1. rhombohedral Sn$_{2}$AgSe$_{3}$S in R-3m: r2SCAN+rVV10 Fermi-level density of states g(E$_{F}$) in the presence of SOC 0.43 per eV per atom
2. monoclinic Sn$_{2}$In$_{2}$Au$_{3}$ in C2/m: r2SCAN meta-GGA Re(ε) at 633 nm -24, imaginary part of the relative permittivity at 633 nm 22
3. monoclinic WLiF$_{5}$ in C2/c: r2SCAN+U energy above the convex hull 11 meV atom⁻¹, density 4.83 g/cm3
4. hexagonal In$_{3}$AgRh$_{2}$Y$_{3}$ in P-62m: r2SCAN meta-GGA (remark: metallic, and in good metals electrons carry most of the heat) κ$_{el}$ at 300 K from the Wiedemann–Franz relation 22 W m-1 K-1, K/G 2.94, longitudinal sound velocity 4.19 km/s, transverse acoustic velocity 2.03 km/s, Debye velocity 2.28 km/s, θ$_{D}$ 243 K, κ$_{min}$ 0.59 W m-1 K-1